First-principles data

At the HSE06 hybrid DFT level, Zr2VFe3 (space group R-3m) (at 16 GPa) (remark: doubtful) shows a calculated band gap of 0.00 eV.